Within r2SCAN, BaBiCuSe₃ in Cmcm, orthorhombic (at the lattice parameters of BaBiCuTe₃) is found to have a harmonic mean of the directional hole effective masses of 2.313 m₀.
Within rVV10, RuN3O3I in P63mc (remark: doubtful) is found to have a harmonic mean of the directional hole effective masses of 3.552 m₀.
germyl chloride (GeH₃Cl) in Cmc2₁, orthorhombic (-1% biaxial strain parallel to (001)) was studied in LDA (remark: doubtful), where its harmonic mean of the directional hole effective masses equals 1.533 m₀.
Within vdW-DF, C₅H₅BO₄ in P2₁/c, monoclinic (-1.2% biaxial strain parallel to (001)) is found to have a harmonic mean of the directional hole effective masses of 2.486 m₀.
Within mBJ, ordered Ga₀.₈₇₅Al₀.₁₂₅S in P3m1, trigonal ((0001) plane strained biaxially by +2%, remaining dimensions unchanged) is found to have a harmonic mean of the directional hole effective masses of 1.246 m₀.
C₆H₆S₆ in P2₁/c, monoclinic was studied in r²SCAN+D3(BJ), where its harmonic mean of the directional hole effective masses equals 3.474 m₀.
V₂Se₃SH₂ in Cm, monoclinic was studied in r²SCAN+D3(BJ), where its harmonic mean of the directional hole effective masses equals 1.750 m₀ and its energy relative to the Pm ordering equals -0.717 meV/atom.
C₁₈H₁₀Cl₂O₂Se₂ in P-1, triclinic (under 2 GPa pressure) was studied in rVV10 (remark: doubtful), where its harmonic mean of the directional hole effective masses equals 4.153 m₀.